Calculated properties

Calculations on GeMg2O6Si (space group R3, #146) with PBE yield a mixing energy relative to MgGeO3 and MgSiO3 in the R32 structure of -0.657 meV atom⁻¹.